Compound, Space group, System, Functional, Remark, Result, observed
orthorhombic MnFe₂Pd₂Ni₇, #25, (001)-plane biaxial strain: -1.5%, PBEsol, -, longest Pd–neighbour distance in the first coordination sphere 2.588 Å; strain perpendicular to the (001) plane 1.738 %, -
Sc2AlB2N5, R3m, at 1.5 GPa, r²SCAN, -, N(E) within ~0.2 eV of EF 0.407 states/eV per atom, -
tetragonal Ag₂AlBO₄, #82, -, TPSS, -, calculated smallest valence-to-conduction band gap at the same k-point 1.168 eV, -
hexagonal TaNi₅, #189, -, SevenNet-l3i5 (machine-learned potential), -, ΔEf -0.26 eV/atom, -
rhombohedral ordered Ga₂Sb₁.₅As₃.₅, #146, -, r²SCAN, -, calculated smallest valence-to-conduction band gap at the same k-point 0.308 eV, -
orthorhombic Ca₂PN₃, #64, -, PET-OMAD-S (machine-learned potential), -, ΔEf -1.28 eV/atom, -
ullmannite-type IrBiS, -, uniaxial strain ∥ [001]: -1.2%, r²SCAN, -, electron effective mass m* 0.40 m_0, -
trigonal InBAs₂, #156, in the InBP₂ lattice, SOGGA11, -, N(E) within ~0.2 eV of EF 0.287 states/eV per atom, -
trigonal Ir₂Ni, #164, -, HSE06, doubtful: it includes the strain energy of another functional's geometry, ΔEf 0.08 eV/atom, -
orthorhombic Cu₂ZnSiSe₄, #31, 1 GPa, LDA, -, calculated smallest valence-to-conduction band gap at the same k-point 0.590 eV, "Cu2ZnSiSe4 (wurtz-stannite, Pmn21) at ambient pressure: smallest direct gap 2.35 eV (300 K)"
monoclinic SnGeSSe, #11, (001)-plane biaxial strain: -1%, r2SCAN+rVV10, -, calculated VBM–CBM gap 0.78 eV, -
monoclinic C₃H₃BrN₂O₃, #11, (001)-plane biaxial strain: +1%, HISS, -, calculated smallest valence-to-conduction band gap at the same k-point 4.724 eV, -
monoclinic TaV₃Co₄Si₄, #6, -, PET-OMat-S (machine-learned potential), -, ΔEf -0.62 eV/atom, -
tetragonal Ta₅Ir₄Pd, #123, -, PET-MAD-S 1.6 (machine-learned potential), -, lowest optical phonon frequency at Γ (imaginary shown as negative) 36.91 cm⁻¹, -
cubic Pu₄BiSb₃, #221, -, HSE06, -, N(E) within ~0.2 eV of EF 0.488 states/eV per atom; spin polarization P close to the Fermi level 86.87 %; largest local spin magnetic moment μ_spin 5.094 Bohr magnetons, -
CrSO4, C2/c, -, LC-ωPBE, -, calculated VBM–CBM gap 10.59 eV, -
monoclinic RuPd₃Ge₄, #6, -, PET-MAD-S 1.6 (machine-learned potential), -, volume 15.8 Å3/atom, -
MnFe2Co4Pt2, P3m1, -, PBEsol, -, total magnetic moment per atom 1.61 μB/atom, -
monoclinic BaTeCl, #12, -, SevenNet-l3i5 (machine-learned potential), doubtful: it relaxed to a cell whose proportions differ from the given one's by over 8%, lowest optical phonon frequency at Γ (imaginary shown as negative) 36.26 cm⁻¹, -
monoclinic Fe₂Mn, #12, -, PET-OMat-S (machine-learned potential), -, arithmetic mean of the Voigt and Reuss shear moduli 66.73 GPa; VRH-averaged elastic modulus E 173.6 GPa; ν (Hill average) 0.300; polycrystalline longitudinal sound velocity 5.325 km s⁻¹; polycrystalline transverse sound velocity 2.845 km s⁻¹; Debye temperature from elastic wave velocities 423.0 K, -
monoclinic Li₂CrBr₄, #12, "ε_biax = +1.6% in the (010) plane, all other strains zero", vdW-DF-C09, -, largest local spin magnetic moment μ_spin 3.712 Bohr magnetons, -
scrutinyite (PbO₂), -, uniaxial strain ∥ [100]: -2.4%, HSE12, -, calculated smallest valence-to-conduction band gap at the same k-point 0.460 eV, -
C6H8O4, P1, at 2 GPa, rVV10, doubtful, electron effective mass m* 2.32 m_0, -
K3RbZnP2, R3m, -, PBEsol, -, volume 34.4 Å3/atom, -
Ga4P3As, I-42m, on the lattice of Ga4P3Sb, PBEsol, -, median optical transition energy 3.958 eV, -
hexagonal BaGe₅, #191, -, r²SCAN, doubtful, N(E) within ~0.2 eV of EF 0.296 states/eV per atom, -
orthorhombic Cs₂MgIBr₃, #71, 1.5 GPa, HSE06, -, absorption edge at α = 10 μm⁻¹ 5.986 eV; optical reflectance for 589 nm light 8.049 %; n(589 nm) 1.792; extinction coefficient k at 589 nm 0.000; n(193 nm) 2.361; extinction coefficient k at 193 nm 0.324, -
tetragonal MgInSnAs, #99, -, PBEsol, -, ΔEf -0.10 eV/atom, -
orthorhombic Co₄PtPdNi₂, #65, 10 GPa, PBEsol+DMFT, -, maximum long-time d-shell magnetic moment in the paramagnetic phase 1.100 Bohr magnetons; max. d-shell μ_inst 1.712 Bohr magnetons; quasiparticle mass renormalization 2.556, -
hexagonal La₃CuPbSe₇, #173, -, HSE06, -, calculated VBM–CBM gap 1.17 eV, -
tetragonal BeAl₂SiN₄, #121, -, PBEsol, -, bulk modulus B 211 GPa, -
Li5AgCu, Imm2, -, HISS, -, calculated VBM–CBM gap 0.00 eV, -